First-principles data

PET-OMat-S (machine-learned potential) gives CuAg3Hg2Si2S8 in P1 a formation enthalpy of -0.35 eV per atom.

DFT (PBEsol) gives a (010)-oriented surface of AgCu5 in Cmmm (10.9 Å thick layer) a calculated Eg of 0.00 eV.

DFT (PBEsol) gives a (110)-oriented surface of TiAu3Zn2 in P4/mmm (10.8 Å thick layer) an E_surf of 1.28 J m⁻².

hybrid DFT (HSE06) gives HfNb2Ir9 in P-3m1 a formation enthalpy of -0.85 eV per atom.

r2SCAN+D3(BJ) gives Bi at the Si position in thortveitite-type scandium disilicate (sublattice concentration 1/8) a total spin magnetic moment of the cell of 1 μ_B and a largest local spin magnetic moment μ_spin of 0.357 μ_B.

DFT (r2SCAN) gives a (311)-oriented surface of BaSr in Fd-3m (11.5 Å thick layer) an E_surf of 0.40 J m⁻².

DFT (PBEsol) gives a (010)-oriented surface of Zr2TiRuN4 in P21/m (4.8 Å thick layer) an E_surf of 2.56 J m⁻².

EAM (force field) predicts that Ti2CoNi in Amm2 (remark: doubtful: it relaxed to a cell whose proportions differ from the given one's by over 8%) has a mean atomic volume of 14.3 Å^3/atom.

PBEsol+D3(BJ) predicts that aluminum antimonide in P42/mnm (remark: doubtful: it includes the strain energy of another functional's geometry) has a formation enthalpy of 0.05 eV per atom. In experiments on AlSb (F-43m), the formation enthalpy is -50.4 kJ/mol, or -0.261 eV/atom (298 K).

DFT (r2SCAN) predicts that a neutral La-site vacancy in LaY2AlC in P4/mmm (periodic cell with 40 atoms) has a mean outward displacement of first-shell atoms from the defect site of 0.057 Å and a max. displacement of host atoms of 0.323 Å.

DFT (PBEsol) predicts that a (0001)-oriented surface of VPd3 in P63/mmc (6.6 Å thick layer) has an electronic density of states near the Fermi level (within about 0.2 eV) of 0.805 states/eV per atom, a spin polarization near the Fermi level of 58.40 % and a largest local spin magnetic moment μ_spin of 0.919 μ_B.

DFT (r2SCAN) predicts that neutral antisite Cu on the Rh sublattice (11-fold site) in CuRh2Sn2 in Pmma (30-site supercell, all Δμ = 0 relative to the elemental phases) has a formation energy E_f of 1.01 eV.

HISS gives a (100)-oriented surface of BaMgAu2Zn in I-4m2 (4.3 Å thick layer) (remark: doubtful: it includes the strain energy of another functional's geometry) an E_surf of 0.71 J m⁻².

MS1 predicts that a (110)-oriented surface of CaMgYZn in F-43m (10.4 Å thick layer) has a work function Φ of 3.42 eV.

r2SCAN+D3(BJ)+SOC gives the (100) surface of CaPdAuAg in I-4m2 (8.3 Å film) an electronic density of states near the Fermi level (within about 0.2 eV) of 0.417 states/eV per atom.

DFT (r2SCAN) predicts that Mg at the Zn position in FeZn2Al6 in P31m (sublattice concentration 1/12) has a ΔE_sub of 0.86 eV.

hybrid DFT (HSE06) gives A15 V3Sn in Pm-3n an electronic density of states near the Fermi level (within about 0.4 eV) of 0.865 states/eV per atom.

r2SCAN+D3(BJ)-ATM+SOC predicts that the (11-20) surface of CsCdBiBr6 in P312 (14.5 Å film) (remark: doubtful: it includes the strain energy of another functional's geometry) has an E_surf of 0.18 J m⁻².

r2SCAN+D3(BJ) predicts that a sheet of Sc2S2BrI in Pmm2 (1-layer) has a hole eff. mass (directional harmonic avg.) of 0.371 m₀.

TM predicts that Rh2Pt in P-3m1 has an electronic density of states near the Fermi level (within about 0.4 eV) of 1.525 states/eV per atom.

DFT (PBEsol) predicts that a (100)-oriented surface of La4Pd2Ag5 in P2/m (14.8 Å thick layer) has a work function Φ of 3.65 eV.

MACE-MPA-0 (machine-learned potential) gives Al4In2N5As in P1 a mean atomic volume of 13.8 Å^3/atom.

hybrid DFT (HSE06) gives a (100)-oriented surface of Fe8Sn in I4/mmm (11.3 Å thick layer) (remark: doubtful: it includes the strain energy of another functional's geometry) an E_surf of 0.53 J m⁻².

PBEsol+U gives Cd at the Bi position in Bi2Se3O10 in C2/c (sublattice concentration 1/4) a total spin magnetic moment of the cell of 1 μ_B and a largest local spin magnetic moment μ_spin of 0.205 μ_B.

DFT (r2SCAN) predicts that HfTi3Au4 in Fmm2 has a Poisson's ratio from the Hill-averaged bulk and shear moduli of 0.342, a longitudinal acoustic velocity (polycrystalline average) of 4.027 km/s, a S-wave velocity of the polycrystalline material of 1.975 km/s and a Debye temperature from elastic constants of 254.3 K.

DFT (PBEsol) gives Ti at the Zr position (site 1 of 2) in ZrCo3B2 in R-3m (sublattice concentration 1/6) an electronic density of states near the Fermi level (within about 0.4 eV) of 0.580 states/eV per atom.

DFT (PBEsol) predicts that a (100)-oriented surface of TiSi2C3 in Imm2 (9.4 Å thick layer) has a valence band maximum below the vacuum level of 4.72 eV.

hybrid DFT (HSE06) gives a (010)-oriented surface of Nb2WTiO8 in Cmmm (10.3 Å thick layer) (remark: doubtful: it includes the strain energy of another functional's geometry) an E_surf of 1.17 J m⁻².

hybrid DFT (HSE06) gives Cd at the Al position in A15 triniobium aluminide (Cd doping level: 25%) an electronic density of states near the Fermi level (within about 0.4 eV) of 0.949 states/eV per atom.

r2SCAN+D3(BJ) gives Cd2SnBr6 in C2/m (remark: doubtful) a hole eff. mass (directional harmonic avg.) of 1.265 m₀.

DFT (r2SCAN) predicts that natrochalcite-type NaH3Co2Mo2O10 has a unit cell dimension a of 9.242 Å, a unit cell dimension b of 6.320 Å and a c of 7.610 Å.

rev-vdW-DF2 predicts that HfCl2Br2 in P2/c has a VRH shear modulus G of 5.63 GPa, a VRH Young's modulus of 14.74 GPa and a Poisson's ratio from the Hill-averaged bulk and shear moduli of 0.308.